First-principles data

Formula & System & Method & Remark & Result \\
\hline
amorphous Si₃N₄ surface terminated with 4.3 NH₂ and 4.3 NH per nm² & etch step (*N)3Si(NH2) + HF(g) → (*N)3SiF + NH3(g) (HF replacing NH2), Si center with Si-N distances of 1.73, 1.73, 1.79 and 1.79 Å before reaction, 1.73 Å bond cleaved, 1.16 nm² simulation cell & rev-vdW-DF2//r2SCAN+rVV10 & r2SCAN+rVV10 missed its lab check on barriers; its edge-sharing tetrahedra may be unusually reactive; one patch of a glass that a learned potential made; one site of one small amorphous model; the surface is metastable, as it has a lower form & activation barrier (from the adsorbed state) 1.03 eV; transition-state energy (relative to the separated reactants) 0.05 eV; reverse barrier (from the adsorbed products) 1.52 eV \\
H/Si(110) at a coverage of one H on every top-layer Si atom & etch step H(g) → H (on the site's own Si), with the surface's Si-Si (the named bond) parted (the first reaction of H• near the Si-Si back bond of (*Si)(*SiH)SiH2; once the site has reacted with 1 H2), 1.25 nm² supercell & r2SCAN+rVV10 & this method missed its lab check on barriers; another bond may react more easily; no saddle was found; semilocal DFT tends to lower or remove radicals' barriers & activation barrier (from the start of the path) 0.00 eV \\
H-covered Si₀.₅Ge₀.₅(100) surface (2×1, 1 H on each dimer atom) & etch step (*Ge)Si(OH)3 + H2O(g) → *GeH + Si(OH)4(g) (H2O breaking the last Si-Ge back bond; once the site has reacted with 2 H2O), at the Si atom initially coordinated to three O at 1.63, 1.64 and 1.64 Å and one Ge at 2.39 Å, breaking the 2.39 Å bond, 1.22 nm² supercell & HSE06-D3(BJ)//r2SCAN+rVV10 with a ωB97M-V cluster correction & r2SCAN+rVV10 missed its lab check on barriers; one random arrangement of the alloy & activation barrier (from the adsorbed state) 1.19 eV; transition-state energy (relative to the separated reactants) 0.77 eV \\
p(2×2) asymmetric-dimer structure of clean Ge(100) & reaction SiHCl3 → SiHCl2* + Cl*, 1.28 nm² surface unit cell & HSE06-D3(BJ)//r2SCAN+rVV10 & r2SCAN+rVV10 missed its lab check on barriers; a lower path may exist & activation barrier (from the adsorbed state) 0.49 eV; transition-state energy (relative to the separated reactants) -0.20 eV \\